Relaxed structures from a DFT study of AlCl3 adsorbed on Al-terminated Al3Ta(110) precovered with 3.6 N(CH3)2 per nm²

They can include metastable forms and reference structures, such as a clean host or a free molecule. Learned potentials proposed many of the starting structures, and made any amorphous part.

A slab (Al67C10Cl3H30N5Ta18), relaxed in rev-vdW-DF2 with the first 48 atoms held:
133
Lattice="10.8783 0 0 -2.7196 12.8247 0 0 0 27.5" pbc="T T F"
Al 1.36 2.138 6
Al 4.079 2.138 6
Al 6.799 2.138 6
Al 9.518 2.138 6
Al -1.36 6.412 6
Al 1.36 6.412 6
Al 4.079 6.412 6
Al 6.799 6.412 6
Al -1.36 10.687 6
Al 1.36 10.687 6
Al 4.079 10.687 6
Al 6.799 10.687 6
Al 0 0 7.36
Ta 2.72 0 7.36
Al 5.439 0 7.36
Ta 8.159 0 7.36
Ta 0 4.275 7.36
Al 2.72 4.275 7.36
Ta 5.439 4.275 7.36
Al 8.159 4.275 7.36
Al 0 8.55 7.36
Ta 2.72 8.55 7.36
Al 5.439 8.55 7.36
Ta 8.159 8.55 7.36
Al 1.36 2.138 8.72
Al 4.079 2.138 8.72
Al 6.799 2.138 8.72
Al 9.518 2.138 8.72
Al -1.36 6.412 8.72
Al 1.36 6.412 8.72
Al 4.079 6.412 8.72
Al 6.799 6.412 8.72
Al -1.36 10.687 8.72
Al 1.36 10.687 8.72
Al 4.079 10.687 8.72
Al 6.799 10.687 8.72
Ta 0 0 10.079
Al 2.72 0 10.079
Ta 5.439 0 10.079
Al 8.159 0 10.079
Al 0 4.275 10.079
Ta 2.72 4.275 10.079
Al 5.439 4.275 10.079
Ta 8.159 4.275 10.079
Ta 0 8.55 10.079
Al 2.72 8.55 10.079
Ta 5.439 8.55 10.079
Al 8.159 8.55 10.079
Al 1.372 2.142 11.41
Al 4.069 2.144 11.413
Al 6.793 2.135 11.411
Al 9.523 2.134 11.409
Al -1.359 6.416 11.426
Al 1.356 6.418 11.428
Al 4.09 6.424 11.431
Al 6.792 6.423 11.43
Al -1.372 10.7 11.43
Al 1.372 10.691 11.432
Al 6.802 10.704 11.447
Al 4.074 10.698 11.452
Ta 0.008 4.241 12.696
Ta 5.431 4.249 12.7
Ta 2.73 8.501 12.737
Ta 8.15 8.539 12.711
Ta 0.002 12.812 12.732
Ta 8.156 0 12.931
Al 2.72 4.332 12.901
Al -0.002 8.517 12.947
Al 0.03 0.025 12.953
Al 5.408 0.012 12.965
Al 5.441 8.597 12.983
Al 8.158 4.301 13.061
Al 1.403 2.199 14.103
Al 4.042 2.197 14.104
Al 6.736 2.236 14.073
Al 9.574 2.234 14.073
Al 9.506 6.44 14.123
Al 6.813 6.459 14.121
Al -1.327 10.633 14.114
Al 1.332 10.623 14.122
Al 1.318 6.38 14.162
Al 4.118 6.4 14.158
Al 3.99 10.692 14.209
Al 6.883 10.702 14.199
Al 8.148 0.317 15.641
N 2.724 2.431 15.628
N -0.067 6.42 15.655
N 5.502 6.502 15.651
N 2.58 10.707 15.686
N 8.295 10.742 15.669
H -0.132 4.312 15.841
H 2.723 4.556 15.796
H 5.596 4.395 15.877
H -2.173 12.799 15.896
H 2.168 12.763 15.922
H 2.725 0.37 16.043
H 0.008 8.505 16.029
H 2.769 8.615 15.998
H 5.412 8.601 15.993
H 8.115 8.653 15.998
C 2.736 3.66 16.435
Cl 6.561 1.895 16.48
Cl 9.723 1.897 16.481
C -0.274 5.202 16.464
C 5.707 5.3 16.487
C -2.236 11.896 16.51
C 2.224 11.857 16.531
C 2.726 1.316 16.592
C -0.046 7.556 16.583
C 5.47 7.659 16.558
C 2.655 9.539 16.582
C 8.22 9.582 16.575
H 9.578 5.176 16.88
H 6.721 5.299 16.931
H -1.251 11.716 16.979
H 1.234 11.676 16.989
H 1.858 3.681 17.099
H 3.637 3.684 17.067
H 1.833 1.366 17.241
H 3.621 1.367 17.236
H -0.954 7.558 17.209
H 4.597 7.595 17.23
H 6.375 7.68 17.188
H -1.741 9.53 17.186
H 1.737 9.475 17.188
H 0.433 5.179 17.311
H 4.978 5.279 17.315
H 0.825 7.484 17.257
H 3.506 9.655 17.274
H 7.366 9.699 17.261
Cl 5.432 11.71 17.311
H 2.952 12.008 17.34
H 7.908 12.052 17.312

A slab (Al67C10Cl3H30N5Ta18), relaxed in rev-vdW-DF2 with the first 48 atoms held:
133
Lattice="10.8783 0 0 -2.7196 12.8247 0 0 0 27.5" pbc="T T F"
Al 1.36 2.138 6
Al 4.079 2.138 6
Al 6.799 2.138 6
Al 9.518 2.138 6
Al -1.36 6.412 6
Al 1.36 6.412 6
Al 4.079 6.412 6
Al 6.799 6.412 6
Al -1.36 10.687 6
Al 1.36 10.687 6
Al 4.079 10.687 6
Al 6.799 10.687 6
Al 0 0 7.36
Ta 2.72 0 7.36
Al 5.439 0 7.36
Ta 8.159 0 7.36
Ta 0 4.275 7.36
Al 2.72 4.275 7.36
Ta 5.439 4.275 7.36
Al 8.159 4.275 7.36
Al 0 8.55 7.36
Ta 2.72 8.55 7.36
Al 5.439 8.55 7.36
Ta 8.159 8.55 7.36
Al 1.36 2.138 8.72
Al 4.079 2.138 8.72
Al 6.799 2.138 8.72
Al 9.518 2.138 8.72
Al -1.36 6.412 8.72
Al 1.36 6.412 8.72
Al 4.079 6.412 8.72
Al 6.799 6.412 8.72
Al -1.36 10.687 8.72
Al 1.36 10.687 8.72
Al 4.079 10.687 8.72
Al 6.799 10.687 8.72
Ta 0 0 10.079
Al 2.72 0 10.079
Ta 5.439 0 10.079
Al 8.159 0 10.079
Al 0 4.275 10.079
Ta 2.72 4.275 10.079
Al 5.439 4.275 10.079
Ta 8.159 4.275 10.079
Ta 0 8.55 10.079
Al 2.72 8.55 10.079
Ta 5.439 8.55 10.079
Al 8.159 8.55 10.079
Al 1.374 2.137 11.429
Al 4.074 2.145 11.415
Al 6.795 2.143 11.406
Al 9.531 2.139 11.39
Al 1.338 6.425 11.425
Al 4.091 6.417 11.422
Al 1.361 10.688 11.375
Al 4.079 10.689 11.41
Al 6.809 10.676 11.369
Al 6.803 6.414 11.505
Al 9.507 6.42 11.495
Al -1.367 10.675 11.5
Ta 0.002 4.261 12.744
Ta 5.435 4.257 12.73
Ta 0.024 12.788 12.72
Ta 8.141 8.543 12.775
Ta 2.721 8.554 12.751
Ta 8.166 0.006 12.852
Al 2.72 4.289 12.95
Al 8.158 4.284 12.947
Al 5.437 8.541 12.927
Al -0.029 8.561 12.942
Al 5.43 0.028 12.995
Al -2.66 12.805 13.004
Al 6.841 10.651 13.939
Al 9.584 2.165 14.012
Al 1.355 10.691 13.959
Al 1.377 2.144 14.132
Al 4.045 2.161 14.102
Al 6.725 2.225 14.08
Al 1.409 6.405 14.11
Al 4.067 6.426 14.11
Al 4.031 10.659 14.101
Al -1.281 6.415 14.41
Al 6.763 6.38 14.401
Al -1.367 10.649 14.434
Al 8.034 0.13 15.541
N 2.73 2.169 15.613
H 2.696 0.065 15.742
N 0.306 6.649 15.711
N 5.205 6.706 15.705
N 8.191 6.011 15.754
H 0.349 8.763 15.81
H 5.479 8.804 15.769
H 8.794 3.967 15.91
H 2.734 4.242 15.997
H 0.258 4.578 16.175
H 5.066 4.66 16.227
H 8.167 8.078 16.219
N -1.402 10.633 16.303
C 2.722 0.93 16.413
Cl 6.464 1.656 16.446
C 0.577 7.897 16.439
C 5.022 8.008 16.369
H 7.168 4.284 16.534
C 8.177 4.702 16.451
H 3.95 8.247 16.495
H 7.402 10.23 16.473
C 2.737 3.295 16.551
H 0.663 11 16.645
Cl 4.383 11.176 16.619
Cl 9.71 0.955 16.749
C 0.412 5.543 16.679
C 4.98 5.646 16.704
C 8.164 7.112 16.745
H 1.64 7.954 16.745
H 3.626 0.872 17.045
H 1.828 0.901 17.059
H 3.971 5.741 17.147
C 8.278 10.47 17.102
H 1.849 3.253 17.205
H 3.633 3.252 17.193
H 1.408 5.549 17.155
C -0.281 10.846 17.196
H -0.04 7.961 17.349
H 7.273 7.057 17.386
H 9.042 7.072 17.407
H 5.495 8.024 17.364
H 8.59 4.795 17.468
H -0.33 5.653 17.486
H 5.707 5.711 17.532
H 8.029 11.392 17.665
H 8.388 9.654 17.848
H -0.13 9.98 17.872
H -0.439 11.72 17.858

A slab (Al67C10Cl3H30N5Ta18), relaxed in rev-vdW-DF2 with the first 48 atoms held:
133
Lattice="10.8783 0 0 -2.7196 12.8247 0 0 0 27.5" pbc="T T F"
Al 1.36 2.138 6
Al 4.079 2.138 6
Al 6.799 2.138 6
Al 9.518 2.138 6
Al -1.36 6.412 6
Al 1.36 6.412 6
Al 4.079 6.412 6
Al 6.799 6.412 6
Al -1.36 10.687 6
Al 1.36 10.687 6
Al 4.079 10.687 6
Al 6.799 10.687 6
Al 0 0 7.36
Ta 2.72 0 7.36
Al 5.439 0 7.36
Ta 8.159 0 7.36
Ta 0 4.275 7.36
Al 2.72 4.275 7.36
Ta 5.439 4.275 7.36
Al 8.159 4.275 7.36
Al 0 8.55 7.36
Ta 2.72 8.55 7.36
Al 5.439 8.55 7.36
Ta 8.159 8.55 7.36
Al 1.36 2.138 8.72
Al 4.079 2.138 8.72
Al 6.799 2.138 8.72
Al 9.518 2.138 8.72
Al -1.36 6.412 8.72
Al 1.36 6.412 8.72
Al 4.079 6.412 8.72
Al 6.799 6.412 8.72
Al -1.36 10.687 8.72
Al 1.36 10.687 8.72
Al 4.079 10.687 8.72
Al 6.799 10.687 8.72
Ta 0 0 10.079
Al 2.72 0 10.079
Ta 5.439 0 10.079
Al 8.159 0 10.079
Al 0 4.275 10.079
Ta 2.72 4.275 10.079
Al 5.439 4.275 10.079
Ta 8.159 4.275 10.079
Ta 0 8.55 10.079
Al 2.72 8.55 10.079
Ta 5.439 8.55 10.079
Al 8.159 8.55 10.079
Al 1.37 2.143 11.41
Al 4.07 2.143 11.417
Al 6.798 2.134 11.414
Al 9.523 2.135 11.417
Al 1.363 6.415 11.373
Al 4.095 6.422 11.419
Al 6.792 6.423 11.418
Al -1.371 10.694 11.431
Al 1.366 10.694 11.431
Al -1.359 6.412 11.472
Al 4.071 10.703 11.452
Al 6.8 10.701 11.452
Ta 2.716 -0.001 12.729
Ta 0.021 4.257 12.731
Ta 5.435 4.252 12.7
Ta 2.726 8.504 12.727
Ta 8.137 8.521 12.713
Al 2.739 4.304 12.863
Ta 5.432 12.819 12.932
Al 0.026 0.029 12.951
Al 5.402 0.024 12.972
Al -0.025 8.479 13.042
Al 5.436 8.605 12.975
Al 8.16 4.332 13.063
Al 1.372 6.375 13.967
Al 1.393 2.195 14.104
Al 4.032 2.221 14.129
Al 6.742 2.237 14.082
Al 9.57 2.248 14.097
Al 4.115 6.401 14.13
Al 6.791 6.451 14.111
Al -1.315 10.631 14.102
Al 1.313 10.633 14.107
Al 3.971 10.681 14.221
Al 6.887 10.689 14.208
Al -1.352 6.399 14.302
Al 8.153 0.289 15.637
N 2.669 2.474 15.633
N 5.464 6.51 15.635
H 2.684 4.603 15.728
N 2.54 10.679 15.678
N 8.32 10.704 15.651
H 5.465 4.399 15.874
H 2.697 8.572 15.928
H 8.169 8.593 15.94
H -2.152 12.759 15.917
H 5.435 8.615 15.966
H 2.181 12.742 15.965
H 2.741 0.425 16.101
N -1.228 6.376 16.161
H -0.014 8.087 16.261
C 2.523 3.735 16.384
H 8.607 4.556 16.39
Cl 9.755 1.83 16.467
Cl 6.582 1.88 16.484
C 5.554 5.303 16.49
C 5.462 7.675 16.537
C 2.535 9.474 16.534
C 8.307 9.512 16.524
C -2.205 11.843 16.512
C 2.205 11.817 16.55
C 2.701 1.383 16.627
H 1.508 3.814 16.813
C -0.234 7.173 16.835
C 9.299 5.211 16.942
H 6.516 5.277 17.027
H 0.735 6.628 16.969
H -1.214 11.659 16.966
H 1.205 11.654 16.992
H -1.613 9.441 17.065
H 1.563 9.384 17.052
H 3.253 3.773 17.209
H -0.692 4.598 17.209
H 4.746 5.313 17.241
H 4.584 7.641 17.203
H 6.366 7.67 17.167
H 1.8 1.412 17.264
H 3.588 1.481 17.278
H 3.323 9.558 17.3
H 7.503 9.61 17.272
Cl 5.433 11.643 17.271
H 7.946 11.978 17.325
H 2.929 11.926 17.369
H 8.809 5.494 17.899
H -0.562 7.474 17.853

A slab (Al67C10Cl3H30N5Ta18), relaxed in rev-vdW-DF2 with the first 48 atoms held:
133
Lattice="10.8783 0 0 -2.7196 12.8247 0 0 0 27.5" pbc="T T F"
Al 1.36 2.138 6
Al 4.079 2.138 6
Al 6.799 2.138 6
Al 9.518 2.138 6
Al -1.36 6.412 6
Al 1.36 6.412 6
Al 4.079 6.412 6
Al 6.799 6.412 6
Al -1.36 10.687 6
Al 1.36 10.687 6
Al 4.079 10.687 6
Al 6.799 10.687 6
Al 0 0 7.36
Ta 2.72 0 7.36
Al 5.439 0 7.36
Ta 8.159 0 7.36
Ta 0 4.275 7.36
Al 2.72 4.275 7.36
Ta 5.439 4.275 7.36
Al 8.159 4.275 7.36
Al 0 8.55 7.36
Ta 2.72 8.55 7.36
Al 5.439 8.55 7.36
Ta 8.159 8.55 7.36
Al 1.36 2.138 8.72
Al 4.079 2.138 8.72
Al 6.799 2.138 8.72
Al 9.518 2.138 8.72
Al -1.36 6.412 8.72
Al 1.36 6.412 8.72
Al 4.079 6.412 8.72
Al 6.799 6.412 8.72
Al -1.36 10.687 8.72
Al 1.36 10.687 8.72
Al 4.079 10.687 8.72
Al 6.799 10.687 8.72
Ta 0 0 10.079
Al 2.72 0 10.079
Ta 5.439 0 10.079
Al 8.159 0 10.079
Al 0 4.275 10.079
Ta 2.72 4.275 10.079
Al 5.439 4.275 10.079
Ta 8.159 4.275 10.079
Ta 0 8.55 10.079
Al 2.72 8.55 10.079
Ta 5.439 8.55 10.079
Al 8.159 8.55 10.079
Al 1.363 2.146 11.421
Al 6.808 2.143 11.447
Al 9.511 2.141 11.435
Al 4.075 2.15 11.438
Al -1.361 6.418 11.406
Al 1.361 6.42 11.407
Al 4.091 6.417 11.428
Al 6.788 6.417 11.428
Al -1.363 10.694 11.437
Al 1.365 10.697 11.438
Al 4.071 10.697 11.444
Al 6.807 10.692 11.442
Ta 2.718 0.005 12.734
Ta 5.441 4.257 12.73
Ta 2.72 8.522 12.738
Ta 8.159 8.518 12.735
Ta 0 4.261 12.771
Ta 5.442 12.793 12.755
Al 2.729 4.29 12.912
Al 8.151 4.28 12.919
Al 5.439 8.569 12.942
Al 0 0.008 12.96
Al 5.44 0.035 12.967
Al 0 8.579 13.052
Al -1.352 6.416 14.026
Al 1.352 6.422 14.027
Al 1.368 2.165 14.116
Al 4.094 6.417 14.141
Al 6.783 6.411 14.142
Al -1.345 10.735 14.143
Al 1.349 10.742 14.138
Al 4.062 2.19 14.169
Al 6.817 2.187 14.187
Al 9.508 2.154 14.151
Al 4.052 10.688 14.178
Al 6.827 10.675 14.179
N 8.214 2.345 15.678
N 2.656 2.388 15.684
N 5.436 6.568 15.662
N 2.666 10.801 15.665
N 8.215 10.751 15.672
H 2.671 4.503 15.792
H 8.217 4.466 15.831
H 5.482 0.086 15.915
H 8.338 8.644 15.927
H 5.435 8.686 15.868
H 10.834 0.023 15.972
H 5.434 4.475 16.038
H 2.543 8.701 15.963
H 2.646 0.308 16.082
H 8.185 0.263 16.076
C 2.518 3.637 16.45
C 8.332 3.581 16.472
C 5.428 7.781 16.495
C 8.395 9.56 16.531
C 2.688 11.996 16.524
C 8.215 1.214 16.628
C 2.571 1.273 16.609
C 5.437 5.423 16.596
C 2.492 9.629 16.55
C 8.173 11.921 16.562
H 1.511 3.717 16.899
H 9.325 3.638 16.958
H -1.497 9.592 17.032
H 4.531 7.8 17.136
H 1.511 9.672 17.06
H 1.771 12.04 17.135
H 1.641 1.301 17.205
H 6.33 5.46 17.244
H 6.312 7.799 17.154
H 7.292 11.867 17.226
H -1.807 11.951 17.202
H 3.547 11.96 17.217
H 9.124 1.24 17.256
H 3.47 1.305 17.302
H 7.342 1.274 17.3
H 7.562 3.606 17.261
H 3.264 3.677 17.263
H 4.55 5.464 17.252
H 7.619 9.534 17.316
H 3.276 9.616 17.329
Cl 5.316 2.008 19.338
Al 3.33 1.32 19.377
Cl 0.225 12.088 19.55
Cl 1.812 2.645 19.946
